First-principles data

crystal & case & theory & remark & lattice thermal conductivity at 200 K [W/(m K)] & lattice thermal conductivity at 400 K [W/(m K)] & lattice thermal conductivity at 600 K [W/(m K)] \\
\hline
4H-SiC & V_C, 1×10²⁰ cm⁻³ defects of charge +2 on quasi-cubic C sites of the 4H lattice, mean over crystal directions, ignoring scattering by free carriers & r2SCAN + T-matrix and Boltzmann transport & this method missed its lab check on dopants that give free carriers; the defect's scattering is probably a little low; a lower structure may have been missed; this charge state may not be the stable one & 322 & 136 & 92.5 \\